First-principles data

gas-phase reaction between MoO2F2 and HI yielding the addition product MoO(OH)F2I | ωB97X-D3(BJ) | reaction entropy at 298 K and 1 bar: -131.7 J/(mol K) | zero-point contribution to the reaction enthalpy: 15.0 kJ/mol
low-density amorphous structure of InGaZnO4 at 5.53 grams per cubic centimetre, O atom (bonded to 1 In and 3 Zn; 3.95 Å from the defect) at an O vacancy (charge 0; the missing O was bonded to 1 Ga and 2 Zn; nearest metals Zn at 1.7 Å, Ga at 1.9 Å, Zn at 2.5 Å, Zn at 3.3 Å and Ga at 3.8 Å) | r²SCAN (remark: not checked against measurements; a learned potential made the glass; it may ionize in a larger cell; with the core hole its sign may differ) | initial-state O 1s binding-energy shift (relative to its element's mean in the defect-free film): -0.03 eV | initial-state O 1s binding-energy shift (relative to the same atom without the defect): -0.03 eV
a free-standing (101) film of 12 cation layers cut from polar orthorhombic (Pca21) HfO2, polar axis c, bare | r²SCAN on r²SCAN+rVV10 geometries (remark: not checked against measurements; includes the effect of the field from its faces' net charge; it may have no barrier to the lower form; only metastable) | excess energy per surface area (mean of both faces, relative to the crystal): 2.233 J/m² | energy relative to the bulk monoclinic (P21/c) phase: 484.4 meV per cation
hydroxylated (001) face of anatase-phase TiO2 bearing 4.7 terminal OH groups per square nanometer, Ti atom (in C4H13N2OTi; bonded to 2 N and O, and to 2 O of the surface) of the adsorbed product of the step O-Ti(NMe2)3* + H2O → O-Ti(NMe2)2(OH)* + HNMe2 (earlier: Ti(NMe2)4 binds at O-H and loses NMe2 as HNMe2), adsorption density 0.78 nm⁻² | PBEsol ΔSCF on r²SCAN+rVV10 geometries (remark: its lab check passed, but had no case like this; the real surface's full reconstruction is left out; its calibration, in a metal, may not carry over; the product may have lower forms; less sure for a transition metal in a compound) | core-level Ti 2p3/2 binding energy (from the vacuum level of the adsorbate-free surface, calibrated to one measured line): 461.45 eV
amorphous In-Ga-Zn oxide (In:Ga:Zn = 1:1:2), Zn atom (bonded to 3 O; to 4 O without the defect; 2.57 Å from the defect) at an O vacancy holding one H (charge -1; as H on metal; the missing O was bonded to 2 In and 2 Zn; nearest metals In at 1.7 Å, Zn at 1.9 Å, Zn at 2.0 Å, Zn at 2.6 Å and Zn at 3.3 Å) | r²SCAN (remark: not checked against measurements; a learned potential made the glass; it may ionize in a larger cell; metals trap two of the electrons, and in HSE06 such forms are almost never as stable as charge +1; includes a lasting rearrangement of the glass; without the cell's charged background, about 0.2 eV higher per unit of positive charge; with the core hole its sign may differ) | initial-state Zn 1s binding-energy shift (relative to its element's mean in the defect-free film): 0.67 eV | initial-state Zn 1s binding-energy shift (relative to the same atom without the defect): 1.00 eV
khatyrkite (Al2Cu) | PBEsol + Boltzmann transport (remark: the same calculation in r2SCAN missed its lab check) | electron mean free path at 295 K, as ρλ over the phonon-limited resistivity (along a): 16.0 nm | electron mean free path at 295 K, as ρλ over the phonon-limited resistivity (along c): 13.4 nm | current-weighted electron mean free path at 295 K (along a): 17.3 nm | current-weighted electron mean free path at 295 K (along c): 15.0 nm
amorphous indium gallium zinc oxide with an atomic ratio of In:Ga:Zn = 2:1:3, O atom (bonded to 1 In and 3 Zn at 1.91 to 2.20 Å), no defects, quench #2 | r²SCAN (remark: such values missed their lab check; a learned potential made the glass) | quadrupole coupling C_Q of ¹⁷O: 3.22 MHz | field-gradient asymmetry η: 0.52
β-Si3N4(0001) with 6.0 F and 6.0 NH per nm², etch step (*N)2(*NH)SiF + H2O(g) → (*N)2SiF(OH)···*NH2 (H2O adding across the Si-N back bond (to *NH)), 1.50 nm² cell | RPBE//r²SCAN+rVV10 (remark: r2SCAN+rVV10 missed its lab check on barriers) | activation barrier (from the adsorbed state): 1.94 eV | transition-state energy (relative to the separated reactants): 1.89 eV | reverse barrier: 0.65 eV
wet-etch step in which aqueous HF2⁻ breaks the Si-O bond of the SiO2 cluster model Si(OH)F2-OSiH3, 6 additional explicit water molecules, 1 M etchant, associative mechanism | ωB97M-V/SMD//B3LYP-D4 (remark: this method missed its lab check; in ωB97M-V/SMD it lies below a neighboring minimum, so is no barrier from that side) | Gibbs energy of the third transition state relative to the separated reactants (H transfer, 25 °C): -7.1 kJ/mol
clean Ru(0001), reaction Hf(NEtMe)4 → Hf(NEtMe)3* + NEtMe* (Hf(NEtMe)4 = tetrakis(ethylmethylamido)hafnium) at a full inhibitor layer of aniline (bound by aniline → C6H6N* + ½ H2; 1.9 per nm²), in-plane cell area 1.57 nm², pressure of the gas 10 Pa | transition-state theory on r²SCAN+rVV10 (remark: not checked against measurements; the product can fall back, so it assumes a further step that takes 1 s; with estimated vibrations) | log10 of the net rate per site in s⁻¹, ignoring competing reactions (150 °C): -10.8 | log10 of the net rate per site in s⁻¹, ignoring competing reactions (250 °C): -10.1 | log10 of the net rate per site in s⁻¹, ignoring competing reactions (350 °C): -10.1
Ru-Al compound RuAl (Pm-3m), [001](110) slip, εxx = εyy = +2%, with x and y in the plane | r²SCAN (remark: not checked against measurements; this method probably overstates the magnetism) | unstable stacking fault energy (relaxed only along the normal): 1192 mJ/m² | fraction of the slip at the energy's maximum (relaxed only along the normal): 0.47 | greatest restoring stress (relaxed only along the normal): 16.84 GPa
amorphous In-Ga-O with In:Ga = 3:1, O atom (bonded to 4 In at 2.03 to 2.19 Å), no defects, quench #2 | HSE06 on r²SCAN geometries (remark: such values missed their lab check; a learned potential made the glass) | quadrupole coupling C_Q of ¹⁷O: 2.04 MHz
gas-phase dissociative ionization e⁻ + GeMe3(NMe2) → GeMe2(NMe2) + CH3⁺ + 2 e⁻ | ωB97M-V//ωB97X-D3(BJ) (remark: not checked against measurements) | thermochemical threshold energy at 0 K: 13.03 eV
isolated system of one neutral rhodium atom and one neutral thallium atom, pair potential normalized to the Coulomb repulsion of the bare nuclei, lowest electronic state obtained | scalar-relativistic r²SCAN (remark: not checked against measurements; lacks spin-orbit coupling, which matters here) | screening function (1.1 Å apart): 0.00403 | screening function (1.2 Å apart): 0.00287 | screening function (1.3 Å apart): 0.00203 | screening function (1.4 Å apart): 0.00141 | screening function (1.5 Å apart): 0.000962 | screening function (1.6 Å apart): 0.000639
decomposition of surface-bound CCHCHC to 2 surface-bound CHC fragments on the Ni(111) facet | RPBE//rev-vdW-DF2 | activation barrier from the adsorbed reactant: 1.49 eV
the aqueous cleavage of the Si-O bond of SiF3-OGe(OH)3 (a cluster model of SiGe's oxide) by water, 3 further explicit waters, in pure water, associative path | ωB97M-V/C-PCM//B3LYP-D4 (remark: this method missed its lab check) | Gibbs energy barrier at 25 °C (largest rise from the reactants or any minimum reached first): 32.7 kJ/mol | log10 of the Eyring rate per bond in s⁻¹ (25 °C, in pure water): 7.1
Cu (Fm-3m), Mg_Cu-N_i pair, separated by 3.05 Å, 3 host atoms adjacent to both, 6 Cu around N, 108-site supercell | r²SCAN (remark: not checked against measurements) | binding energy (positive if they attract): 0.104 eV
polar orthorhombic (Pca21) HfO2 with La on 6.25% of the cation sites, Gd on 6.25% of the cation sites and compensating vacancies on 3.12% of the O sites, stress-free, one quasi-random Hf28La2Gd2O62 cell, single domain, axis 1 the long one and 3 along the polarization as counted from fluorite | r²SCAN (remark: not checked against measurements) | elastic constant C44: 68 GPa | elastic constant C55: 65 GPa | elastic constant C66: 88 GPa
amorphous SiO2 with 4.1 OH per nm², reaction O-H* + Si(OEt)4 → O-Si(OEt)3* + EtOH (first ligand exchange), 1.45 nm² cell | ωB97M-V//r²SCAN+rVV10 (remark: r2SCAN+rVV10 missed its lab check on barriers; one patch of a glass that a learned potential made) | activation barrier (from the adsorbed state): 1.47 eV | transition-state energy (relative to the separated reactants): -0.08 eV | reverse barrier (from the adsorbed products): 1.45 eV
Al-V compound Al3V (I4/mmm), vanadium vacancy defect (Va_V), tetragonal D0_22-ordered, space group I4/mmm (No. 139) | RPBE + dilute-defect thermodynamics with r²SCAN vibrations (remark: the same calculation in r2SCAN missed its lab check on diffusion in compounds) | log10 of the equilibrium concentration per lattice site at 400 °C (stoichiometric crystal): -8.2 | log10 of the equilibrium concentration per lattice site at 400 °C (0.2 at.% excess Al): -2.6 | log10 of the equilibrium concentration per lattice site at 400 °C (0.2 at.% excess V): -12.5
the aqueous equilibrium [Cu(OH)(H2O)] ⇌ [Cu(OH)2]⁻ + H⁺ | r²SCAN-D4/SMD//B3LYP-D4 with no outer waters and a literature proton hydration energy (remark: the same calculation in ωB97M-V/SMD missed its lab check; the method's mean absolute error on like measurements is 4.0 log units) | pKa at 25 °C: 8.7
Σ57 (227)[1-10] symmetric tilt grain boundary in fcc Ir | RPBE (remark: not checked against measurements; the cut leaves faces that lie above the crystal's plain ones) | work of separation: 4.26 J/m²
gaseous OEt⁻, anion of: ethoxyl radical | ωB97M-V//ωB97X-D3(BJ) | ground-state spin multiplicity: 1
amorphous indium gallium zinc oxide with an atomic ratio of In:Ga:Zn = 2:1:2, O atom (bonded to 1 In and 3 Zn; 2.50 Å from the defect) at an O vacancy (charge +2; the missing O was bonded to 2 In and 1 Zn; nearest metals In at 2.1 Å, In at 2.4 Å, Zn at 2.7 Å, Ga at 3.1 Å and Zn at 3.4 Å) | LAK on r²SCAN geometries (remark: such values missed their lab check; a learned potential made the glass) | quadrupole coupling C_Q of ¹⁷O: 3.05 MHz
rhombohedral AlF3, Sn-on-Al substitution (SnAl) | r²SCAN | unpaired electrons (charge +1): 0.0 | unpaired electrons (charge 0): 1 | unpaired electrons (charge -1): 0.0 | local moment on the Sn atom (charge 0, in its PAW sphere): 0.48 μB
3C-SiC (F-43m), W-on-C substitution (WC), relaxed off-site W configuration, +2 charge state | r²SCAN | displacement of W from the lattice site: 0.93 Å
amorphous CaMgSi2O6, reaction Si-O + H2O → Si-OH + H-O of one molecule with one Si-O bond, at one 1.62 Å bond picked as typical, with the attacked Si bonded to 4 O, and the leaving O to 1 Si and 2 Ca at angles of 94° and 108° to the bond | transition-state theory on r²SCAN+rVV10 (remark: not checked against measurements; a learned potential made the glass; other bonds change too; the search is unsure in glasses with a metal; the highest of 2 saddles; a higher saddle may lie on the way; no tunnelling or back reaction) | log10 of the rate per bond in s⁻¹ (in equilibrium with the gas at 1 bar, 400 °C): -3.0 | log10 of the rate per bond in s⁻¹ (in equilibrium with the gas at 1 bar, 900 °C): 0.5
aqueous-phase Ge–O bond cleavage by H2O in the Ge(OH)2F-OSiH3 model cluster for the oxide of SiGe, 3 additional explicit water molecules, pure water, associative mechanism | ωB97M-V/SMD//B3LYP-D4 (remark: this method missed its lab check; the change with temperature is unreliable) | Gibbs energy barrier at 80 °C (largest rise from the reactants or any minimum reached first): 34.5 kJ/mol | log10 of the Eyring rate per bond in s⁻¹ (80 °C, in pure water): 7.8 | Gibbs energy barrier at 160 °C (largest rise from the reactants or any minimum reached first): 48.3 kJ/mol | log10 of the Eyring rate per bond in s⁻¹ (160 °C, in pure water): 7.1
BaMg4Ge3 (barium magnesium germanide) (P4/mmm), r2SCAN-relaxed structure | PBEsol + Boltzmann transport with a constant mean free path (remark: not checked against measurements) | transverse orbital magnetoresistance Δρ/ρ (averaged over three axes, with field times mean free path at 100 T nm): 3.1 % | transverse orbital magnetoresistance Δρ/ρ (averaged over three axes, with field times mean free path at 1000 T nm): 110 % | longitudinal orbital magnetoresistance Δρ/ρ (averaged over three axes, with field times mean free path at 100 T nm): 0.72 % | longitudinal orbital magnetoresistance Δρ/ρ (averaged over three axes, with field times mean free path at 1000 T nm): 7.2 %
c-C(CO)CHCHCHCH/Rh(211) | rev-vdW-DF2 | shortest bond from adsorbate O to surface Rh: 2.11 Å | shortest bond from adsorbate C to surface Rh: 2.04 Å | O-C bond length within the adsorbate: 1.28 Å | longest C-C bond length within the adsorbate: 1.48 Å
decomposition of adsorbed Al(CH2CHCH2)I2 to adsorbed AlI2 and adsorbed CH2CHCH2 on Al/Co-terminated CoAl(110) | rev-vdW-DF2 (remark: this method missed its lab check; only an estimate, as no saddle converged) | energy of the transition state relative to the gas-phase reactant: -2.97 eV
hydroxylated α-Al2O3(0001), with 15.3 bridging OH per nm², reaction O-H* + Ru(EtCp)2 → O-Ru(EtCp)* + EtCpH (first ligand exchange), 1.37 nm² cell | r²SCAN+rVV10 (remark: this method missed its lab check on barriers; includes a rearrangement after desorption) | overall barrier (largest rise from any state to a later one, desorption included): 3.65 eV